Computed values

Within DD-RSH-CAM, with the vacuum from r2SCAN+rVV10, the (0001) surface of PbI2 (space group P-3m1) is found to have a DD-RSH-CAM ionization potential of the most stable surface of 6.60 eV and an electron affinity (EA) from the DD-RSH-CAM hybrid functional of 3.43 eV.
The (100) surface of PbMgI4 (space group C2/m) was studied in DD-RSH-CAM, with the vacuum from r2SCAN+rVV10, where its DD-RSH-CAM ionization potential of the most stable surface equals 6.44 eV and its electron affinity (EA) from the DD-RSH-CAM hybrid functional equals 2.80 eV.